Simulation summary

According to MACE-MPA-0 (machine-learned potential), CoPdNiSi₆ [Imm2] has a shear modulus (Hill average) of 32.15 GPa, a Young's modulus (Hill average) of 90.25 GPa, a Poisson's ratio (Hill average) of 0.404, a longitudinal speed of sound in a polycrystal of 6.229 km/s, a transverse speed of sound in a polycrystal of 2.506 km/s and an elastic Debye temperature of 349.4 K.

At the PBEsol level, C14 ScMn₂(101̄0) (slab thickness = 4.2 Å) (remark: doubtful) shows a work function of 3.26 eV.

According to r2SCAN, gallium substituting for aluminum (GaAl) in beta-NiAl (x_Ga = 3.12%) has a density of states within about 0.4 eV of the Fermi level of 0.459 states/eV per atom.

At the PBEsol level, TaZrN [P31m] shows a formation energy of -1.24 eV/atom.